Task: estimate the LAK result for tetragonal TiPtNiZn (No. 119) (-0.75% strain applied along the [100] axis) (remark: doubtful: the average over energy may be far from the value at the Fermi level itself, and can even change the other way).
Answer: electronic DOS in a window of about ±0.2 eV centered on the Fermi energy 0.358 states/eV per atom

Task: estimate the optB88-vdW result for tetragonal PdCu₆Zn (No. 123).
Answer: electronic DOS in a window of about ±0.2 eV centered on the Fermi energy 0.294 states/eV per atom

Q: What does GGA-PBEsol give for monoclinic KAgBiCl₆ (No. 5) (remark: doubtful: the average over energy may be far from the value at the Fermi level itself, and can even change the other way)?
A: The electronic DOS in a window of about ±0.2 eV centered on the Fermi energy is 0.599 states/eV per atom.

Q: What does WC give for tetragonal Ta₂WTi₂ (No. 107)?
A: The electronic DOS in a window of about ±0.2 eV centered on the Fermi energy is 1.730 states/eV per atom.

Task: estimate the r²SCAN result for IrRhZnSi (F-43m).
Answer: electronic DOS in a window of about ±0.2 eV centered on the Fermi energy 0.435 states/eV per atom, mean Fermi speed 4.050 10⁵ m/s, free-carrier plasma energy averaged over all directions 5.147 eV and direction-averaged resistivity scaling figure of merit (ρ0λ) 14.05 10⁻¹⁶ Ω m²

Q: What does LDA give for hexagonal V₂RhC (No. 194)?
A: The electronic DOS in a window of about ±0.2 eV centered on the Fermi energy is 0.778 states/eV per atom.

Task: estimate the optB88-vdW result for tetragonal TaPd (No. 123).
Answer: electronic DOS in a window of about ±0.2 eV centered on the Fermi energy 0.790 states/eV per atom, mean Fermi speed 5.184 10⁵ m/s, free-carrier plasma energy averaged over all directions 6.412 eV, unscreened plasma energy in the basal plane 6.437 eV, ħω_p,c 6.360 eV and direction-averaged resistivity scaling figure of merit (ρ0λ) 7.277 10⁻¹⁶ Ω m²

Q: What does PBEsol+U give for tetragonal LaRh₂PtB (No. 123) (using the YRh₂PtB cell parameters)?
A: The electronic DOS in a window of about ±0.2 eV centered on the Fermi energy is 0.163 states/eV per atom.

Task: estimate the HSE12 result for tetragonal RuCoNiAl₃ (No. 99).
Answer: electronic DOS in a window of about ±0.2 eV centered on the Fermi energy 0.170 states/eV per atom

Task: estimate the r²SCAN+D3(BJ)-ATM result for B2 VRu (Pm-3m).
Answer: electronic DOS in a window of about ±0.2 eV centered on the Fermi energy 1.510 states/eV per atom and mean Fermi speed 3.194 10⁵ m/s

Task: estimate the GGA-PBEsol result for Cd5S2SeTe2 (C2/m).
Answer: electronic DOS in a window of about ±0.2 eV centered on the Fermi energy 0.164 states/eV per atom

Q: What does BLYP give for tetragonal LaAuSb₂ (No. 129) (remark: doubtful)?
A: The electronic DOS in a window of about ±0.2 eV centered on the Fermi energy is 0.362 states/eV per atom.

Task: estimate the WC result for RbLiZnF6 (P312) (on the lattice of RbLiHgF6) (remark: doubtful: a missing or small moment may come from starting with too little spin, or none).
Answer: electronic DOS in a window of about ±0.2 eV centered on the Fermi energy 2.109 states/eV per atom

Q: What does SCAN give for cubic ordered RuGa₀.₅Al₀.₅ (No. 225)?
A: The electronic DOS in a window of about ±0.2 eV centered on the Fermi energy is 0.771 states/eV per atom and the mean Fermi speed is 5.402 10⁵ m/s.

Task: estimate the optB88-vdW result for tetragonal TiPt₅P (No. 123).
Answer: electronic DOS in a window of about ±0.2 eV centered on the Fermi energy 0.631 states/eV per atom

Task: estimate the PBEsol+SOC result for cubic ScHfCo₄ (No. 216).
Answer: electronic DOS in a window of about ±0.2 eV centered on the Fermi energy 1.137 states/eV per atom

Task: estimate the r²SCAN result for A15 Nb₃Si (No. 223).
Answer: electronic DOS in a window of about ±0.2 eV centered on the Fermi energy 1.252 states/eV per atom

Task: estimate the AM05 result for monoclinic Nb₃Mo₅ (No. 5).
Answer: electronic DOS in a window of about ±0.2 eV centered on the Fermi energy 0.527 states/eV per atom

Task: estimate the AM05 result for cubic AgCu (No. 221).
Answer: electronic DOS in a window of about ±0.2 eV centered on the Fermi energy 0.293 states/eV per atom, mean Fermi speed 12.42 10⁵ m/s, free-carrier plasma energy averaged over all directions 8.951 eV and direction-averaged resistivity scaling figure of merit (ρ0λ) 7.515 10⁻¹⁶ Ω m²

Task: estimate the HSE result for HfGa2Al3 (P-4m2).
Answer: electronic DOS in a window of about ±0.2 eV centered on the Fermi energy 0.256 states/eV per atom

Task: estimate the LDA (VWN) result for rhombohedral Pt₂Co₃ (No. 166).
Answer: electronic DOS in a window of about ±0.2 eV centered on the Fermi energy 1.020 states/eV per atom, spin polarisation near the Fermi level -63.22 % and highest spin magnetic moment among all atomic sites 1.843 μ_B

Task: estimate the r²SCAN-L result for trigonal TiNb₂Si₂C₅ (No. 156).
Answer: electronic DOS in a window of about ±0.2 eV centered on the Fermi energy 0.373 states/eV per atom

Task: estimate the GGA-PBEsol result for Ge7C (Amm2) (+1.6% biaxial strain in the (001) plane, other dimensions held).
Answer: electronic DOS in a window of about ±0.2 eV centered on the Fermi energy 0.146 states/eV per atom, energy relative to the unstrained structure 5.459 meV atom⁻¹ and average of the two in-plane principal stresses (tension taken as positive) 2.649 GPa

Q: What does GGA-PBEsol give for tetragonal YTe (No. 129)?
A: The electronic DOS in a window of about ±0.2 eV centered on the Fermi energy is 0.505 states/eV per atom, the mean Fermi speed is 5.682 10⁵ m/s, the free-carrier plasma energy averaged over all directions is 4.119 eV, the unscreened plasma energy in the basal plane is 4.615 eV, the ħω_p,c is 2.882 eV and the direction-averaged resistivity scaling figure of merit (ρ0λ) is 18.01 10⁻¹⁶ Ω m².

Q: What does PBEsol+SOC give for rhombohedral LiNi (No. 166) (remark: doubtful: the average over energy may be far from the value at the Fermi level itself, and can even change the other way)?
A: The electronic DOS in a window of about ±0.2 eV centered on the Fermi energy is 0.898 states/eV per atom.

Q: What does GGA-PBEsol give for La2Cu2GeAl (P-6m2) (on the lattice of La2Cu2GeSn)?
A: The electronic DOS in a window of about ±0.2 eV centered on the Fermi energy is 0.905 states/eV per atom, the free-carrier plasma energy averaged over all directions is 2.893 eV, the unscreened plasma energy in the basal plane is 3.133 eV, the ħω_p,c is 2.340 eV, the direction-averaged resistivity scaling figure of merit (ρ0λ) is 17.15 10⁻¹⁶ Ω m² and the in-plane ρλ product is 15.96 10⁻¹⁶ Ω m².

Q: What does r²SCAN+rVV10 give for rhombohedral BaCaCuGa (No. 160)?
A: The electronic DOS in a window of about ±0.2 eV centered on the Fermi energy is 0.725 states/eV per atom and the mean Fermi speed is 3.272 10⁵ m/s.

Q: What does r²SCAN+rVV10 give for monoclinic CrCuTe₄ (No. 10) (+3% isotropic strain within the (100) plane)?
A: The electronic DOS in a window of about ±0.2 eV centered on the Fermi energy is 0.299 states/eV per atom, the spin polarisation near the Fermi level is -6.14 %, the highest spin magnetic moment among all atomic sites is 3.234 μ_B, the energy relative to the unstrained structure is 12.64 meV atom⁻¹ and the average of the two in-plane principal stresses (tension taken as positive) is 2.503 GPa.

Q: What does r²SCAN give for orthorhombic TaTiGe (No. 69)?
A: The electronic DOS in a window of about ±0.2 eV centered on the Fermi energy is 0.575 states/eV per atom, the free-carrier plasma energy averaged over all directions is 3.731 eV and the direction-averaged resistivity scaling figure of merit (ρ0λ) is 14.27 10⁻¹⁶ Ω m².

Task: estimate the SG4 result for orthorhombic BAl₃P₃Sb (No. 25).
Answer: electronic DOS in a window of about ±0.2 eV centered on the Fermi energy 0.181 states/eV per atom, G_Hill 32.62 GPa, modulus of elasticity (Hill average) 87.01 GPa, Voigt-Reuss-Hill Poisson ratio ν_VRH 0.334, Vickers hardness (empirical model) 4.926 GPa and isotropic aggregate VP 6.343 km/s

Q: What does SCAN give for cubic ScZrRh₂ (No. 225)?
A: The electronic DOS in a window of about ±0.2 eV centered on the Fermi energy is 0.751 states/eV per atom and the mean Fermi speed is 4.621 10⁵ m/s.

Q: What does HSE give for Zr2HfN3 (Immm)?
A: The electronic DOS in a window of about ±0.2 eV centered on the Fermi energy is 0.273 states/eV per atom.